Computed values

bare W(110) versus AlN(0001), with NH2 on three in four of the top Al atoms and NH3 on the rest, initial uptake of tetrakis(dimethylamido)hafnium after the inhibitor (dimethylamino)trimethylsilane (100 Pa; a full layer wherever it stays), precursor at 10 Pa by transition-state theory on r2SCAN+rVV10 (no better than guessing on published processes) (remark: this method missed its lab check on sticking probabilities; first steps on ideal surfaces, not a film's selectivity; this approach missed its lab check on selectivity; uptake on W(110) may be too high) → log10 of the uptake selectivity for W(110) over AlN (ratio of rates) at 150 °C -3.3, log10 of the uptake selectivity for W(110) over AlN (ratio of rates) at 250 °C -3.2, log10 of the uptake selectivity for W(110) over AlN (ratio of rates) at 350 °C -3.0